{"compound": "Pd₄LaCaAs₄", "space_group": "C2/m", "method": "DFT (PBEsol)", "average nearest-neighbor distance at the 16-coordinate Ca site [angstrom]": 3.304}